First-principles data

r²SCAN+rVV10 gives the band of the rock of CH3 bonded to N (mixed with the bend of NH bonded to Hf and N; the lower in wavenumber of 2 such; one mode per cell) at the reacting site after the step O-HfCl3* + Me2NNH2 → O-HfCl2(NHNMe2)* + HCl (earlier: HfCl4 binds at O-H and loses Cl as HCl) on (101) surface of α-cristobalite SiO₂ with 4.9 Q³ silanols/nm² (supercell cross-section 1.6 nm²) (remark: the product may have lower forms) a share of the assigned vibration in the band of 66 %.